First-principles data

Task: estimate the PBE result for Cu3Au-type NbIr3.
Answer: formation enthalpy -0.60 eV per atom

Q: What does PBEsol give for H-phase Ti2AlN (under biaxial strain of -1.2% in the (0001) plane)?
A: The perpendicular strain ε⊥ along the (0001) normal is 0.766 %.